First-principles data

| formula | case | theory | result |
|---|---|---|---|
| gas-phase protolysis Rh(MeCp)(chd) + HCl → Rh(chd)Cl + MeCpH | MeCpH: 1-methylcyclopentadiene, chd: 1,3-cyclohexadiene | ωB97X-D3(BJ) | Rh–C bond distance (reacting bond, first reactant) 2.20 Å; Mayer bond order of the first reactant's reacting rhodium–carbon bond 1.85; Hirshfeld stockholder charge of the first reactant's rhodium atom 0.33 e; length of the reacting H–Cl bond in the second reactant 1.28 Å; Mayer bond order of the reacting H-Cl bond in the second reactant 0.99 |
| Rh(CH₂CHCH₂)₃ + SiH₂Cl₂ → Rh(CH₂CHCH₂)₂Cl + SiH₂ClCH₂CHCH₂ TS (ligand exchange, gas phase) | singlet pathway | ωB97X-D3(BJ) | breaking Rh–C bond length 2.36 Å; Mayer bond order for the Rh-C bond being cleaved 0.77; breaking Si–Cl bond length 2.34 Å; Mayer bond order for the Si-Cl bond being cleaved 0.70; forming Rh–Cl bond length 3.41 Å; forming-bond Rh-Cl Mayer BO 0.12 |
| the transition state of the gas-phase silylation Rh(CH2CHCH2)(CO)2 + SiH4 → Rh(SiH3)(CO)2 + CH3CHCH2 | singlet path, step 1 of 2 | ωB97X-D3(BJ) | Rh-C bond length (bond that breaks during the reaction) 2.16 Å; Mayer bond order of the reaction's scissile Rh–C bond 1.70; H-Si bond length (bond that breaks during the reaction) 1.56 Å; Mayer bond order of the reaction's scissile H–Si bond 0.70; Rh–Si distance (bond formed in the reaction) 2.73 Å; Mayer bond order of the Rh–Si bond formed in the reaction 0.32 |
| gas-phase silylation Rh(cod)Cp + SiH4 → Rh(SiH3)(cod) + CpH | cod: 1,5-cyclooctadiene | ωB97X-D3(BJ) | Rh–C bond distance (reacting bond, first reactant) 2.22 Å; Mayer bond order of the first reactant's reacting rhodium–carbon bond 1.81; Hirshfeld stockholder charge of the first reactant's rhodium atom 0.35 e; length of the reacting H–Si bond in the second reactant 1.48 Å; Mayer bond order of the reacting H-Si bond in the second reactant 0.96 |
| reactant adduct in the vapor-phase ligand-exchange step Rh(CH₂CHCH₂)₃ + Al(C₂H₅)₃ → Rh(CH₂CHCH₂)₂(C₂H₅) + Al(CH₂CHCH₂)(C₂H₅)₂ | spin-zero state | ωB97X-D3(BJ) | Rh-C bond length (bond that breaks during the reaction) 2.14 Å; Mayer bond order of the reaction's scissile Rh–C bond 1.80; Al-C bond length (bond that breaks during the reaction) 2.00 Å; Mayer bond order of the reaction's scissile Al–C bond 1.10; Rh–C distance (bond formed in the reaction) 3.98 Å; Mayer bond order of the Rh–C bond formed in the reaction 0.00 |
| gas-phase ligand exchange Rh(cod)Cp + AlCl3 → Rh(cod)Cl + AlCpCl2 | cod: 1,5-cyclooctadiene | ωB97X-D3(BJ) | Rh–C bond distance (reacting bond, first reactant) 2.22 Å; Mayer bond order of the first reactant's reacting rhodium–carbon bond 1.81; Hirshfeld stockholder charge of the first reactant's rhodium atom 0.35 e; length of the reacting Al–Cl bond in the second reactant 2.07 Å; Mayer bond order of the reacting Al-Cl bond in the second reactant 1.27; Al Hirshfeld charge (reactant 2) 0.54 e |
| the transition state of the gas-phase ligand exchange Rh(CH2CHCH2)3 + AlH3 → RhH(CH2CHCH2)2 + AlH2(CH2CHCH2) | singlet path, step 1 of 2 | ωB97X-D3(BJ) | Rh-C bond length (bond that breaks during the reaction) 2.26 Å; Mayer bond order of the reaction's scissile Rh–C bond 1.05; Al-H bond length (bond that breaks during the reaction) 1.61 Å; Mayer bond order of the reaction's scissile Al–H bond 0.79; Rh–H distance (bond formed in the reaction) 2.78 Å; Mayer bond order of the Rh–H bond formed in the reaction 0.11 |
| ligand redistribution Rh(CH₂CHCH₂)₃(g) + BH₃(g) → RhH(CH₂CHCH₂)₂(g) + BH₂CH₂CHCH₂(g) | - | ωB97X-D3(BJ) | Rh–C bond distance (reacting bond, first reactant) 2.13 Å; Mayer bond order of the first reactant's reacting rhodium–carbon bond 1.77; Hirshfeld stockholder charge of the first reactant's rhodium atom 0.39 e; length of the reacting B–H bond in the second reactant 1.20 Å; Mayer bond order of the reacting B-H bond in the second reactant 0.98; B Hirshfeld charge (reactant 2) 0.18 e |
| the product complex of the gas-phase protolysis Rh(CH2CHCH2)3 + HI → Rh(CH2CHCH2)2I + CH3CHCH2 | singlet | ωB97X-D3(BJ) | Rh-C bond length (bond that breaks during the reaction) 2.28 Å; Mayer bond order of the reaction's scissile Rh–C bond 0.88; H-I bond length (bond that breaks during the reaction) 2.94 Å; Mayer bond order of the reaction's scissile H–I bond 0.00; Rh–I distance (bond formed in the reaction) 2.68 Å; Mayer bond order of the Rh–I bond formed in the reaction 0.79 |
| ligand redistribution Rh(CH₂CHCH₂)(CO)₂(g) + Si₂H₆(g) → RhH(CO)₂(g) + CH₂CHCH₂SiH₂SiH₃(g) | - | ωB97X-D3(BJ) | Rh–C bond distance (reacting bond, first reactant) 2.17 Å; Mayer bond order of the first reactant's reacting rhodium–carbon bond 1.51; Hirshfeld stockholder charge of the first reactant's rhodium atom 0.16 e; length of the reacting Si–H bond in the second reactant 1.49 Å; Mayer bond order of the reacting Si-H bond in the second reactant 0.95; Hirshfeld partial charge on Si at the reaction site of the second reactant 0.2 e |
| reactant complex of the gas-phase ligand exchange Rh(CH2CHCHCH2)Cp + AlCl3 → Rh(CH2CHCHCH2)Cl + AlCpCl2 | spin-zero state | ωB97X-D3(BJ) | Rh-C bond length (bond that breaks during the reaction) 2.19 Å; Mayer bond order of the reaction's scissile Rh–C bond 2.21; Al-Cl bond length (bond that breaks during the reaction) 2.14 Å; Mayer bond order of the reaction's scissile Al–Cl bond 1.06; Rh–Cl distance (bond formed in the reaction) 3.72 Å; Mayer bond order of the Rh–Cl bond formed in the reaction 0.02 |
| gas-phase ligand exchange Rh(CH2CHCHCH2)Cp + AlH3 → RhH(CH2CHCHCH2) + AlH2Cp | - | ωB97X-D3(BJ) | Rh–C bond distance (reacting bond, first reactant) 2.20 Å; Mayer bond order of the first reactant's reacting rhodium–carbon bond 1.89; Hirshfeld stockholder charge of the first reactant's rhodium atom 0.34 e; length of the reacting Al–H bond in the second reactant 1.59 Å; Mayer bond order of the reacting Al-H bond in the second reactant 0.95; Al Hirshfeld charge (reactant 2) 0.49 e |
| product complex of the gas-phase silylation RhCp(CO)2 + SiH4 → Rh(SiH3)(CO)2 + CpH | spin-zero state | ωB97X-D3(BJ) | Rh-C bond length (bond that breaks during the reaction) 2.13 Å; Mayer bond order of the reaction's scissile Rh–C bond 2.19; H-Si bond length (bond that breaks during the reaction) 2.72 Å; Mayer bond order of the reaction's scissile H–Si bond 0.00; Rh–Si distance (bond formed in the reaction) 2.38 Å; Mayer bond order of the Rh–Si bond formed in the reaction 0.81 |
| gaseous Rh(CO)3⁻ | singlet, anion of: tricarbonylrhodium | ωB97X-D3(BJ) | central atom–ligand distance d(Rh–C) 1.893 Å; ∠C–Rh–C 120 deg |
| gaseous Rh(CO)4⁺ | singlet, cation of: tetracarbonylrhodium | ωB97X-D3(BJ) | central atom–ligand distance d(Rh–C) 1.975 Å; smallest ∠(C–Rh–C) 90 deg; widest angle at rhodium between two Rh–C bonds 180 deg |
| gas-phase protolysis Rh(EtCp)(CO)2 + HI → RhI(CO)2 + EtCpH | EtCpH: 1-ethylcyclopentadiene | ωB97X-D3(BJ) | Rh–C bond distance (reacting bond, first reactant) 2.22 Å; Mayer bond order of the first reactant's reacting rhodium–carbon bond 1.67; Hirshfeld stockholder charge of the first reactant's rhodium atom 0.21 e; length of the reacting H–I bond in the second reactant 1.61 Å; Mayer bond order of the reacting H-I bond in the second reactant 0.99 |